Simulation summary

[GGA-PBE] Hf2S (dihafnium sulfide) [P6_3/mmc, no. 194], S_{i}× center, supercell of 24 atoms, under sulfur-rich conditions: defect formation energy = -1.00 eV
[r²SCAN] InAlNSb [R3m, no. 160], S_{Sb} center, 1 out of 7: substitution energy E_sub = -2.26 eV
[BLYP] cobalt nickel aluminum silicide (CoNi4AlSi4) [Cmmm, no. 65] (remark: doubtful: it includes the strain energy of another functional's geometry): energy relative to the composition-weighted average of CoNi4Al5 and CoNi4Si5 in their Cmmm forms = -17.73 meV atom⁻¹
[LDA] ordered GeS0.5Se0.5 [Pmc2_1, no. 26], freestanding sheet, 3-layer slab (remark: doubtful): CBM depth below vacuum = 3.77 eV
[LDA] TiNiSi [F-43m], (110) surface, 5.9 Å film (remark: doubtful: it includes the strain energy of another functional's geometry): surface energy γ = 2.75 J/m^2
[GGA-PBE] MoAlB MAB phase [Cmcm, no. 63], (001) surface plane, 6.2 Å slab: work function φ = 4.41 eV
[GGA-PBEsol] W2Ga5 intermetallic, (100)-oriented slab, roughly 14 Å in thickness, outermost Ga sites occupied by Ge: calculated VBM–CBM gap = 0.00 eV
[GGA-PBE] C40 niobium disilicide, (0001) surface plane, 11.0 Å slab: surface energy γ = 2.28 J/m^2
[r²SCAN] NbRh [P4/mmm], Mo substituting for Nb, 1 in 16: density of electronic states g(E) within roughly 0.4 eV on either side of the Fermi level = 0.784 states/eV per atom
[r²SCAN] ScP (scandium phosphide) [P6_3/mmc, no. 194], (11-20) surface plane, 5.5 Å slab: ionization potential = 4.22 eV
[GGA-PBEsol] titanium chromium carbide (TiCrC2) [R-3m, no. 166]: average volume per atom = 8.9 A^3/atom
[GGA-PBEsol] Ga2AlAsSb2 [I-4m2, no. 119]: average volume per atom = 21.4 A^3/atom